| Formula | Space group | System | Theory | Remark | Result |
|---|---|---|---|---|---|
| ZnTe | F-43m | Mg on Zn's site at the coherent twin boundary on (111), a rotation twin, charge 0 | HSE06 on r2SCAN geometries | not checked against measurements | E_seg at the site nearest the fault plane, negative for binding -0.011 eV |
| bare Cu(100) | - | ordered monolayer of the carboxylic acid C12H24O2 (R-COOH → RCOO* + ½ H2, R = undecyl), 5.26 molecules per nm², 2 per cell | r2SCAN+rVV10 on rev-vdW-DF2 geometries | this kind of calculation missed its lab check; such changes were mostly too negative | overlayer-induced change in work function ΔW -0.94 eV |
| elementary step RhCl(CO)2* → Rh(CO)2* + Cl* at the Al/Rh-terminated (110) surface of RhAl | - | - | RPBE//rev-vdW-DF2 | it probably has a faster way to split; no saddle was found on the path | activation energy along the proposed path, from the adsorbed reactant 0.09 eV; maximum energy along the proposed reaction path, relative to the gas-phase reactant -1.77 eV |
| bare W(110) | - | MoCl5 adsorbed on a full inhibitor layer of dichlorodimethylsilane (bound by SiMe2Cl2 → SiC2H6* + 2 Cl*; 2.0 per nm²), 1.48 nm² cell, gas at 10 Pa | transition-state theory on r2SCAN+rVV10 | not checked against measurements; the inhibitors move aside, over an unknown barrier; with estimated vibrations | common logarithm of the fraction of sites occupied by the intact molecule at equilibrium at 400 °C, disregarding reactions 0.0 |
| gas-phase ion-pair formation e⁻ + Ru(allyl)Br → Ru(allyl)⁺ + Br⁻ + e⁻ | - | - | PBE0-D3(BJ)//ωB97X-D3(BJ) | not checked against measurements | thermochemical threshold at 0 K 6.92 eV |
| a-GaF3 | - | reaction Ga* + 3 F* + 3 Al(CH3)3(g) → Ga vacancy + Ga(CH3)3(g) + 3 AlF(CH3)2(g) at a top Ga atom (originally bonded to 5 F), 1.39 nm² cell | rev-vdW-DF2//r2SCAN+rVV10 | r2SCAN+rVV10 missed its lab check on which materials etch; one site of one small amorphous model | ΔE_overall per atom removed -1.01 eV |
| P at the Σ17 (530)[001] symmetric tilt grain boundary in bcc Mo | - | interstitial, 1.15 solute atoms per nm² | r2SCAN | - | shortest P-Mo contact 2.30 angstrom; Bader partial charge on the P solute -1.23 e; additional expansion perpendicular to the boundary plane vs. the clean boundary 0.14 angstrom |
| gaseous [W(OH)5]2 | - | - | PBE0-D3(BJ) | a ground state's spin is unsure | energy of the BS singlet above the triplet -0.3 kJ/mol |
| SiClF adsorbed on Ni-terminated δ-Ni2Si(100) (axes b < a < c) | - | - | rev-vdW-DF2 | - | adsorbate net charge from Bader charge analysis 0.08 e; adsorption-induced work function shift Δφ for a surface area of 1.05 nm² per adsorbate 0.25 eV; harmonic ν_max of the adsorbate 815 cm⁻¹ |
| a-InGaZnO4 | - | In atom (bonded to 5 O; 3.24 Å from the defect) at interstitial H (charge +1; as a hydroxyl; nearest metals Ga at 2.4 Å, Zn at 2.5 Å, Zn at 2.7 Å, Zn at 2.8 Å and Ga at 3.0 Å) | LAK on r2SCAN geometries | such values missed their lab check, which had only other elements; a learned potential made the glass | ¹¹⁵In nuclear quadrupole coupling constant (C_Q) 341 MHz |
| gaseous W(NtBu)(NMe2)2 | - | name: (tert-butylimido)bis(dimethylamido)tungsten | ωB97X-D3(BJ) | - | shortest W–N bond length (central atom to ligand) 1.714 angstrom; longest centre–ligand distance r_max(W–N) 1.942 angstrom; minimum bond angle θ(N–W–N) 113 degrees; largest ∠N–W–N 135 degrees |
| amorphous TiO2 surface with an OH density of 4.1 nm⁻² | - | reaction O-H* + Ru(dmbd)(CO)3 → O-Ru(CO)3(dmbd·H)* (Ru(dmbd)(CO)3 = tricarbonyl(2,3-dimethylbutadiene)ruthenium), 1.46 nm² cell | ωB97M-V//r2SCAN+rVV10 | not checked against measurements; one patch of a glass that a learned potential made | E(adsorbed products) − E(separated reactants) -0.80 eV |
| oxygen vacancy in amorphous In–Ga–Zn–O (In:Ga:Zn = 1:1:2) | - | Fermi level at the conduction band minimum, against ½O2 | HSE06 | a learned potential made the glass; not checked against measurements | SD of E_form over sites (charge state +2) 0.55 eV |
| Cu atom dissolved interstitially in amorphous MgAl2O4 | - | charge +1, Fermi level at mid-gap, mean over cells' lowest sites | PBEsol on r2SCAN geometries | not checked against measurements; a learned potential made the glass | heat of solution relative to bulk Cu 1.16 eV; solution energy relative to a free copper atom -2.92 eV |
| the reactant complex of the gas-phase ligand exchange Co(CH2CHCH2)(CO)3 + Zn(C2H5)2 → Co(C2H5)(CO)3 + Zn(CH2CHCH2)(C2H5) | - | singlet | ωB97X-D3(BJ) | - | relative entropy at 298 K and 1 bar (vs. separated reactants) -191.1 J/(mol K); Co–Zn bond length (additional bond between the reactants) 2.35 angstrom; MBO of the extra Co–Zn bond between the two reactants 0.42; sum of Hirshfeld atomic charges Σq over the fragment from reactant 1 -0.06 e |
| ruthenium monosilicide (RuSi) | Pm-3m, cubic | - | PBEsol + defect scattering theory | not checked against measurements; may not be converged with the cell's size | Δρ0 per at.% excess Ru, Si-vacancy-compensated, dilute limit 16.7 micro-ohm cm; Δρ0 per at.% excess Si, Ru-vacancy-compensated, dilute limit 7.74 micro-ohm cm |
| amorphous In-Ga-Zn-O (In:Ga:Zn = 1:3:6) | - | O atom (bonded to 1 Ga and 3 Zn; 2.46 Å from the defect) at an O vacancy (charge 0; the missing O was bonded to 1 Ga and 2 Zn; nearest metals Ga at 1.5 Å, Zn at 1.6 Å, Zn at 2.6 Å, Ga at 2.9 Å and Zn at 3.7 Å) | HSE06 on r2SCAN geometries | such values missed their lab check; a learned potential made the glass; includes a lasting rearrangement of the glass | ¹⁷O C_Q 1.22 MHz |
| clean Mo(110) surface versus an a-TiO2 surface with 4.1 OH groups per nm² | - | initial uptake of MoO2Cl2 after the inhibitor butylphosphonic acid (100 Pa; a full layer wherever it stays), precursor at 10 Pa | transition-state theory on rev-vdW-DF2//r2SCAN+rVV10 (no better than guessing on published processes) | this method missed its lab check on sticking probabilities; first steps on ideal surfaces, not a film's selectivity; one patch of a glass that a learned potential made; this approach missed its lab check on selectivity | log10 of the ratio of the uptake rate on Mo(110) to that on TiO2 at 250 °C -23.2 |
| RuO4 on Ru(0001) with 9.8 preadsorbed O atoms per nm² | - | 1.02 nm² cell | RPBE//rev-vdW-DF2 | the same calculation in rev-vdW-DF2 missed its lab check on clean surfaces | surface binding energy of the adsorbate, Eb (negative if bound) -0.54 eV |
| stepped (000-1) surface of 4H-SiC (bilayer step height), all other surface sites capped by H | - | reaction C2H4(g) → C2H4* (addition to dangling bonds; one C atom bonds to each site) at an atom of a step's edge and the lower terrace's nearest (bare Si and bare C), 2.62 nm² cell | r2SCAN+rVV10 | not checked against measurements | E_rxn (product vs. separated reactants) -3.65 eV |
| decomposition of surface-bound N2 to 2 surface-bound nitrogen atoms on Rh(111) already carrying 7.0 Cl per nm² | - | 1.01 nm² cell | rev-vdW-DF2 | this method missed its lab check on clean surfaces' barriers; the layer rearranges into a higher form than its reference, and a lower one may exist | reaction barrier measured from the adsorbed reactant 3.22 eV; reverse barrier referenced to the products adsorbed separately 2.13 eV; ETS − E(gas-phase reactant) 3.11 eV |
| baddeleyite-type hafnium oxide | - | substitutional fluorine impurity at the oxygen site next to a substitutional silicon impurity at the hafnium site, in its lowest form at each charge | r2SCAN | the supercell may bias an open shell's anisotropy; not checked against measurements | formation energy sensitivity to equibiaxial tensile strain in the (001) plane for the defect with charge 0, ∂E_form/∂ε 30 meV/%; slope of defect formation energy vs. axial tensile strain, uniaxial stress in the [100] direction, q = 0 -16 meV/% |
| bare W(110) vs. amorphous Si3N4, NH2 and NH densities 4.3 and 4.3 nm⁻² | - | initial uptake of HfCl4 after the inhibitor N,N-dimethylaniline (100 Pa; a full layer wherever it stays), precursor at 10 Pa | transition-state theory on optB88-vdW//r2SCAN+rVV10 (no better than guessing on published processes) | r2SCAN+rVV10 missed its lab check on sticking probabilities; first steps on ideal surfaces, not a film's selectivity; one patch of a glass that a learned potential made; the limits are for a further step that takes 1 s or no time; the slab has a lower form; this approach missed its lab check on selectivity; uptake on Si3N4 may be too high; uptake on W(110) may be too low | lower estimate of log10 of the relative uptake rate, W(110) vs. Si3N4, at T = 150 °C -9.3; lower estimate of log10 of the relative uptake rate, W(110) vs. Si3N4, at T = 250 °C -10.9; lower estimate of log10 of the relative uptake rate, W(110) vs. Si3N4, at T = 350 °C -12.0; upper limit of the common logarithm of the uptake rate on W(110) divided by that on Si3N4, 150 °C 0.0; upper limit of the common logarithm of the uptake rate on W(110) divided by that on Si3N4, 250 °C 0.0; upper limit of the common logarithm of the uptake rate on W(110) divided by that on Si3N4, 350 °C -0.2 |
| amorphous Si3N4 slab terminated by F (4.3 per nm²) and NH (4.3 per nm²) | - | reaction MoCl5 → MoCl4* + Cl* (opening one of the surface's Si-N bonds), 1.16 nm² cell | HSE06-D3(BJ)//r2SCAN+rVV10 | r2SCAN+rVV10 missed its lab check on barriers; its edge-sharing tetrahedra may be unusually reactive; one patch of a glass that a learned potential made; the slab has a lower form | surface reaction barrier starting from the adsorbed state 0.52 eV; ETS relative to the separated reactants -0.64 eV |